DFT results

At the r2SCAN+rVV10 level, trigonal SrAg2Se2 in P-3m1, trigonal shows an inverse effective dielectric constant (1/ε_∞ − 1/ε_0) for carrier cooling of 0.0660.
At the r2SCAN+rVV10 level, orthorhombic Rb2Pt3Se4 in Fmmm, orthorhombic shows an inverse effective dielectric constant (1/ε_∞ − 1/ε_0) for carrier cooling of 0.0456.
At the r²SCAN level, In3AsSe3 in R3m shows an inverse effective dielectric constant (1/ε_∞ − 1/ε_0) for carrier cooling of 0.0404.
According to r2SCAN+rVV10, trigonal KGeAs in P3m1, trigonal has an inverse effective dielectric constant (1/ε_∞ − 1/ε_0) for carrier cooling of 0.0233.